With SCAN+rVV10, we obtain for a sheet of Sb2AsS2 in C2/m (2 layers) an ionization potential (IP) of 4.61 eV.

Calculations on the (010) surface of TlFeBr3 in Pnma (film thickness 3.8 Å) with GGA-PBEsol yield an ionization potential (IP) of 4.76 eV.

Calculations on La2Lu2Co2Sn5 in Cm with GGA-PBEsol yield a ΔEf of -0.59 eV atom⁻¹.

Calculations on the (010) surface of Y5ZrSb6 in C2/m (6.4 Å film) with r²SCAN yield a mean nearest-neighbour distance of 3.008 Å, a slab thickness d between the centres of the outermost atoms of 4.471 Å and a shortest interatomic distance of 2.960 Å.